Ru4Al3Ge [Pmmm] / HSE06 hybrid DFT / Debye temperature from elastic constants: 531.4 K
tetragonal InK3Br4 [I4/mmm] / DFT (PBEsol) / Debye temperature from elastic constants: 155.3 K